Computed values

Crystal  Space group  Functional  Calculated band-gap energy [eV]
hexagonal ordered CuSn0.75Ge0.25  P-6m2  r²SCAN  0.00
Cs7Li4TlTa4O16  P1  r2SCANh  4.89